DFT results

Q: What does r2SCAN+D3(BJ) give for monoclinic Mo₂W₂Se₇S in No. 8 (-1.5% uniaxial strain parallel to [001])?
A: The energy relative to the unstrained cell is 2.757 meV/atom and the uniaxial stress, positive in tension is -2.946 GPa.

Task: estimate the r2SCAN result for BaYF5 in P4/mmm (-2.25% biaxial strain in the (001) plane).
Answer: energy relative to the unstrained cell 9.622 meV/atom and mean in-plane stress, positive in tension -5.055 GPa

Q: What does PBEsol give for orthorhombic RbHS in No. 63 ((001) plane strained biaxially by -1%)?
A: The energy relative to the unstrained cell is 0.349 meV/atom and the mean in-plane stress, positive in tension is -0.228 GPa.

Task: estimate the PBEsol result for scheelite ZrGeO₄ ((001) plane strained biaxially by +1.5%).
Answer: energy relative to the unstrained cell 6.591 meV/atom and mean in-plane stress, positive in tension 6.645 GPa

Task: estimate the PBEsol result for beta-Ga₂Se₃ in No. 9 (+1.6% (001) biaxial strain, out-of-plane dimension fixed).
Answer: energy relative to the unstrained cell 2.934 meV/atom and mean in-plane stress, positive in tension 1.143 GPa

Task: estimate the SCAN result for tetragonal Y₂ScInN₄ in No. 99 ((001) plane strained biaxially by +2%).
Answer: energy relative to the unstrained cell 10.36 meV/atom and mean in-plane stress, positive in tension 5.801 GPa

Q: What does GAM give for tetragonal ordered AlAs₀.₅Sb₀.₅ in No. 115 (-1.5% uniaxial strain parallel to [110])?
A: The energy relative to the unstrained cell is 1.398 meV/atom and the uniaxial stress, positive in tension is -0.962 GPa.

Q: What does PBEsol give for tetragonal SnGeSi₄ in No. 119 ((001) plane strained biaxially by -2.25%)?
A: The energy relative to the unstrained cell is 10.47 meV/atom and the mean in-plane stress, positive in tension is -3.344 GPa.